## La2Ti2O7 (P21), Cr on Ti's site
the study of a defect (r2SCAN, against HSE06's band edges) results
mid-gap defect formation energy in the most favourable chemical-potential limit: 0.26 eV

## Ba2Ta2O7 (Cmcm), Sc on Ta's site
the study of a defect (r2SCAN, against HSE06's band edges) results
mid-gap defect formation energy in the most favourable chemical-potential limit: 2.11 eV

## LaP7 (P21/c), In on P's site
the study of a defect (r2SCAN, against HSE06's band edges) results
mid-gap defect formation energy in the most favourable chemical-potential limit: 1.65 eV

## Y3BiO6 (R-3), interstitial Ni
the study of a defect (r2SCAN, against HSE06's band edges) results
mid-gap defect formation energy in the most favourable chemical-potential limit: 2.39 eV
interstitial E$_{f}$ at E$_{F}$ = E$_{g}$/2 (elemental chemical potential): 2.26 eV

## ZnAl2GeN4 (I-42m), interstitial Al
the study of a defect (r2SCAN, against HSE06's band edges, with one trapped carrier's self-interaction removed) results
mid-gap defect formation energy in the most favourable chemical-potential limit: 5.96 eV
interstitial E$_{f}$ at E$_{F}$ = E$_{g}$/2 (elemental chemical potential): 3.37 eV

## MgCd$_{2}$ZnSe$_{4}$ (I$\bar{4}$), potassium incorporated on the zinc sublattice
the study of a defect (r2SCAN+rVV10, against HSE06's band edges, with one trapped carrier's self-interaction removed) results
mid-gap defect formation energy in the most favourable chemical-potential limit: 1.98 eV
defect formation energy at mid-gap on the lowest-energy site under the most favorable growth conditions: 1.98 eV

## alumotantite (aluminum tantalate), missing aluminum atom
the study of a defect (r2SCAN, against HSE06's band edges) results
mid-gap defect formation energy in the most favourable chemical-potential limit: 1.94 eV
defect formation energy at mid-gap on the lowest-energy site under the most favorable growth conditions: 1.94 eV

## Hg2Ge2AsP3 (C2), interstitial F
the study of a defect (r2SCAN, against HSE06's band edges) results
mid-gap defect formation energy in the most favourable chemical-potential limit: 1.40 eV
interstitial E$_{f}$ at E$_{F}$ = E$_{g}$/2 (elemental chemical potential): -1.95 eV